CuPt2Y (I4/mmm) by PET-OMAD-S (machine-learned potential) => G_Hill 44.16 GPa, aggregate Young's modulus Y (VRH) 120.7 GPa, C11 177.3 GPa, C12 137.9 GPa, C13 130.0 GPa, C33 214.0 GPa
rock salt OSr (Fm-3m) by GW (G0W0 from LDA) => calculated direct gap Eg,dir 5.472 eV; vs experiment: smallest direct gap = 5.79 eV (NaCl structure, 2 K, at X)